{"formula": "NbTa₂K₃O₉", "sg": "P4/mmm, #123", "case": "-1% biaxial strain in the (110) plane", "xc": "DFT (PBEsol)", "energy relative to the unstrained cell [meV/atom]": 3.316, "mean in-plane stress, positive in tension [GPa]": -4.093}
{"formula": "TaW3GeSi7", "sg": "Cm", "case": "+4.5% uniaxial strain along [010], other dimensions held", "xc": "PET-OMAD-S (machine-learned potential)", "energy relative to the unstrained cell [meV/atom]": 28.48, "uniaxial stress, positive in tension [GPa]": 14.22}
{"formula": "ZnCd₂S₂Se", "sg": "P3m1, #156", "case": "+2.25% biaxial strain in the (0001) plane", "xc": "SevenNet-0 (machine-learned potential)", "energy relative to the unstrained cell [meV/atom]": 6.267, "mean in-plane stress, positive in tension [GPa]": 1.721}
{"formula": "W₆Ta", "sg": "I4/mmm, #139", "case": "+0.75% biaxial strain in the (001) plane", "xc": "GFN1-xTB (tight binding)", "energy relative to the unstrained cell [meV/atom]": 2.677, "mean in-plane stress, positive in tension [GPa]": 3.402}
{"formula": "WSnS3Se", "sg": "P3m1", "case": "+2% biaxial strain in the (0001) plane, other dimensions held", "xc": "PBE+D3(BJ)", "remark": "doubtful", "energy relative to the unstrained cell [meV/atom]": 8.868}
{"formula": "In₃ScFe₂S₈", "sg": "R3̄m, #166", "case": "+0.75% biaxial strain in the (0001) plane", "xc": "SevenNet-l3i5 (machine-learned potential)", "energy relative to the unstrained cell [meV/atom]": 0.749, "mean in-plane stress, positive in tension [GPa]": 0.747}
{"formula": "ordered MgSe₀.₄Te₀.₆", "sg": "C2/m, #12", "case": "+1.12% shear strain between [100] and [010]", "xc": "PET-MAD-S 1.6 (machine-learned potential)", "energy relative to the unstrained cell [meV/atom]": 0.280, "shear stress [GPa]": 0.358}
{"formula": "polar orthorhombic HfO₂", "sg": "Pca2₁, #29", "case": "+0.75% biaxial strain in the (001) plane", "xc": "DFT-LDA", "energy relative to the unstrained cell [meV/atom]": 1.902, "mean in-plane stress, positive in tension [GPa]": 3.757}
{"formula": "SnSiGe2", "sg": "P63mc", "case": "+1.6% biaxial strain in the (0001) plane, other dimensions held", "xc": "GFN1-xTB (tight binding)", "energy relative to the unstrained cell [meV/atom]": 5.704, "mean in-plane stress, positive in tension [GPa]": 2.143}
{"formula": "high-temperature clinoenstatite (MgSiO₃)", "sg": "C2/c, #15", "case": "-1% uniaxial strain along [010]", "xc": "rigid-ion Morse (force field)", "energy relative to the unstrained cell [meV/atom]": 0.305, "uniaxial stress, positive in tension [GPa]": -0.866}
{"formula": "ReMo₃S₆Se₂", "sg": "P3m1, #156", "case": "+3% biaxial strain in the (0001) plane", "xc": "PBE+D3(BJ)", "energy relative to the unstrained cell [meV/atom]": 19.49, "mean in-plane stress, positive in tension [GPa]": 5.459}
{"formula": "ordered CdTe₀.₅Se₀.₅", "sg": "P4̄m2, #115", "case": "-1.2% biaxial strain in the (110) plane", "xc": "PET-OMat-S (machine-learned potential)", "energy relative to the unstrained cell [meV/atom]": 1.260, "mean in-plane stress, positive in tension [GPa]": -0.501}
{"formula": "WTi", "sg": "Pm3̄m, #221", "case": "+2.4% uniaxial strain along [111]", "xc": "EAM (force field)", "energy relative to the unstrained cell [meV/atom]": 8.822, "uniaxial stress, positive in tension [GPa]": 6.936}
{"formula": "PdNa₂C₂", "sg": "P3̄m1, #164", "case": "+2.4% biaxial strain in the (0001) plane", "xc": "WC", "energy relative to the unstrained cell [meV/atom]": 4.293, "mean in-plane stress, positive in tension [GPa]": 1.516}
{"formula": "pyrite-type SnO₂", "sg": "Pa3̄, #205", "case": "+2% biaxial strain in the (111) plane", "xc": "CHGNet 0.3.0 (machine-learned potential)", "energy relative to the unstrained cell [meV/atom]": 7.470, "mean in-plane stress, positive in tension [GPa]": 5.059}
{"formula": "MoW₂Si₆", "sg": "C222, #21", "case": "-3.6% biaxial strain in the (010) plane, other dimensions held", "xc": "PET-OMat-S (machine-learned potential)", "energy relative to the unstrained cell [meV/atom]": 64.08, "mean in-plane stress, positive in tension [GPa]": -23.12}
{"formula": "Ge₆Sn₂Se₇Te", "sg": "Pm, #6", "case": "+1.5% biaxial strain in the (001) plane", "xc": "DFT (PBEsol)", "energy relative to the unstrained cell [meV/atom]": 3.158, "mean in-plane stress, positive in tension [GPa]": 1.484}
{"formula": "Zn₇SSe₆", "sg": "Imm2, #44", "case": "+2.4% uniaxial strain along [100], other dimensions held", "xc": "Stillinger-Weber (force field)", "energy relative to the unstrained cell [meV/atom]": 4.235, "uniaxial stress, positive in tension [GPa]": 2.573}
{"formula": "CuNiTi₂", "sg": "P2₁/m, #11", "case": "+1.5% uniaxial strain along [001], other dimensions held", "xc": "MACE-MPA-0 (machine-learned potential)", "energy relative to the unstrained cell [meV/atom]": 2.326, "uniaxial stress, positive in tension [GPa]": 3.483}
{"formula": "TiSiN2O", "sg": "Cc", "case": "-1.2% biaxial strain in the (010) plane", "xc": "MACE-MPA-0 (machine-learned potential)", "energy relative to the unstrained cell [meV/atom]": 1.897, "mean in-plane stress, positive in tension [GPa]": -1.683}
{"formula": "Al₂CuRu", "sg": "Amm2, #38", "case": "-3% biaxial strain in the (001) plane", "xc": "PET-OMat-S (machine-learned potential)", "energy relative to the unstrained cell [meV/atom]": 16.12, "mean in-plane stress, positive in tension [GPa]": -6.307}
{"formula": "ordered Ge₀.₄Si₀.₆C", "sg": "P3m1, #156", "case": "-1.5% biaxial strain in the (0001) plane", "xc": "GFN1-xTB (tight binding)", "energy relative to the unstrained cell [meV/atom]": 7.615, "mean in-plane stress, positive in tension [GPa]": -7.118}
{"formula": "Al₄Cu₃LiO₈", "sg": "C2, #5", "case": "-0.5% biaxial strain in the (010) plane", "xc": "DFT (PBEsol)", "energy relative to the unstrained cell [meV/atom]": 0.412, "mean in-plane stress, positive in tension [GPa]": -1.005}
{"formula": "ordered Sn₀.₅Ge₀.₅Te", "sg": "R3̄m, #166", "case": "-1% uniaxial strain along [11-20]", "xc": "PET-OMat-S (machine-learned potential)", "energy relative to the unstrained cell [meV/atom]": 0.271, "uniaxial stress, positive in tension [GPa]": -0.302}
{"formula": "ordered Ge₀.₅Si₂.₅N₄", "sg": "I4̄, #82", "case": "+1.6% biaxial strain in the (001) plane", "xc": "PET-OMat-S+D3(BJ) (machine-learned potential)", "energy relative to the unstrained cell [meV/atom]": 5.606, "mean in-plane stress, positive in tension [GPa]": 5.686}
{"formula": "Hg2Zn2SeSTe2", "sg": "P3m1", "case": "-3% uniaxial strain along [0001]", "xc": "Stillinger-Weber (force field)", "energy relative to the unstrained cell [meV/atom]": 5.418, "uniaxial stress, positive in tension [GPa]": -2.063}
{"formula": "ZnGeTi₂O₆", "sg": "R3, #146", "case": "-3% biaxial strain in the (0001) plane, other dimensions held", "xc": "PET-MAD-S 1.6 (machine-learned potential)", "energy relative to the unstrained cell [meV/atom]": 24.24, "mean in-plane stress, positive in tension [GPa]": -12.53}
{"formula": "HfZrGe2O8", "sg": "I-4", "case": "-1.5% biaxial strain in the (001) plane", "xc": "SevenNet-0 (machine-learned potential)", "energy relative to the unstrained cell [meV/atom]": 6.323, "mean in-plane stress, positive in tension [GPa]": -6.422}
{"formula": "CdZnTe2", "sg": "P3m1", "case": "+0.8% biaxial strain in the (0001) plane", "xc": "MACE-MPA-0+D3(BJ) (machine-learned potential)", "energy relative to the unstrained cell [meV/atom]": 1.092, "mean in-plane stress, positive in tension [GPa]": 0.670}
{"formula": "NbTaO₅", "sg": "Pmn2₁, #31", "case": "+1.5% biaxial strain in the (010) plane", "xc": "PET-MAD-S 1.6+D3(BJ) (machine-learned potential)", "energy relative to the unstrained cell [meV/atom]": 8.158, "mean in-plane stress, positive in tension [GPa]": 6.144}
{"formula": "AlGaO₃", "sg": "Cm, #8", "case": "+2% uniaxial strain along [001]", "xc": "DFT (PBEsol)", "energy relative to the unstrained cell [meV/atom]": 2.885, "uniaxial stress, positive in tension [GPa]": 4.744}
{"formula": "SnGe₃Si₂N₈", "sg": "Pm, #6", "case": "+1.6% uniaxial strain along [010]", "xc": "DFT (PBEsol)", "energy relative to the unstrained cell [meV/atom]": 3.419, "uniaxial stress, positive in tension [GPa]": 5.652}